Computed values

Task: estimate the DD-PBE0 on HSE06 geometries result for the Ca–Cl complex (Ca$_\text{Zr}$–Cl$_\text{O}$) in monoclinic zirconia (space group P2$_1$/c, No. 14) (charge -2, spin 1/2, on the O site with 3 Zr at a mean 2.09 Å, about C1 symmetry, nucleus: Ca with 6 O at 2.21 to 2.45 Å and 1 Cl at 2.66 Å, part of the defect, 3.63 Å from the atom with the most spin) (remark: the isotropic part lacks core polarization).
Answer: isotropic ⁴³Ca hyperfine coupling a 0.16 MHz and axial ⁴³Ca hyperfine coupling b (A∥ = a + 2b) 0.05 MHz

Q: What does DD-PBE0 on HSE06 geometries give for the Ca–Li complex (Ca$_\text{Ga}$–Li$_\text{i}$) in gallium nitride (GaN) (charge +1, spin 1/2, about Cs symmetry, nucleus: Ca with 5 N at 2.17 to 2.88 Å and 1 Li at 2.47 Å, part of the defect, 2.17 Å from the atom with the most spin) (remark: the isotropic part lacks core polarization)?
A: The isotropic ⁴³Ca hyperfine coupling a is -14.4 MHz and the axial ⁴³Ca hyperfine coupling b (A∥ = a + 2b) is -8.76 MHz.

Task: estimate the PBEsol on HSE06 geometries result for the C–Ca complex (C$_\text{Al}$–Ca$_\text{Al}$) in sapphire (alumina) (charge +1, spin 1/2, about C1 symmetry, nucleus: Ca with 6 O at 2.08 to 2.34 Å, part of the defect, 2.08 Å from the atom with the most spin) (remark: a lower, rearranged state exists; the isotropic part lacks core polarization).
Answer: isotropic ⁴³Ca hyperfine coupling a -13.6 MHz and axial ⁴³Ca hyperfine coupling b (A∥ = a + 2b) -4.37 MHz

Task: estimate the DD-PBE0 on HSE06 geometries result for the Ca–Zn complex (Ca$_\text{Al}$–Zn$_\text{Al}$) in aluminum nitride (AlN) (charge +1, spin 3/2, about Cs symmetry, nucleus: Ca with 5 N at 2.19 to 2.74 Å, part of the defect, 2.22 Å from the atom with the most spin) (remark: a state with opposed spins is lower; the ground state is unsure; the isotropic part lacks core polarization).
Answer: isotropic ⁴³Ca hyperfine coupling a -21.9 MHz and axial ⁴³Ca hyperfine coupling b (A∥ = a + 2b) 2.50 MHz

Q: What does PBEsol on HSE06 geometries give for the Ca–Ge complex (Ca$_\text{Y}$–Ge$_\text{Y}$) in cubic yttrium oxide (space group Ia$\bar{3}$, No. 206) (charge +2, spin 1, on the Y site with 6 O at a mean 2.28 Å and the Y site with 6 O at a mean 2.28 Å, about C1 symmetry, nucleus: Ca with 6 O at 2.30 to 2.68 Å, part of the defect, 2.38 Å from the atom with the most spin) (remark: the isotropic part lacks core polarization)?
A: The isotropic ⁴³Ca hyperfine coupling a is 1.18 MHz and the axial ⁴³Ca hyperfine coupling b (A∥ = a + 2b) is -0.03 MHz.

Task: estimate the r2SCAN on HSE06 geometries result for the Ca–Li complex (Ca$_\text{Ga}$–Li$_\text{Ga}$) in monoclinic gallium oxide (charge -2, spin 1/2, on the Ga site with 4 O at a mean 1.84 Å and the Ga site with 6 O at a mean 2.00 Å, about C1 symmetry, nucleus: Ca with 6 O at 2.15 to 2.36 Å, part of the defect, 2.28 Å from the atom with the most spin) (remark: the isotropic part lacks core polarization).
Answer: isotropic ⁴³Ca hyperfine coupling a 4.02 MHz and axial ⁴³Ca hyperfine coupling b (A∥ = a + 2b) 0.12 MHz